Calculated properties

Formula, Method, Structural energy difference relative to the R3m form [meV/atom]
4H-SiC, PBEsol, -1.10